[MACE-MPA-0 (machine-learned potential)] L10 NiFe (P4/mmm), started as P4/mmm: ΔE relative to P-6m2 = -66.54 meV atom⁻¹
[r2SCAN] GaInN2 (I-42d) (remark: doubtful: it includes the strain energy of another functional's geometry): ΔE relative to P-6m2 = -297.8 meV atom⁻¹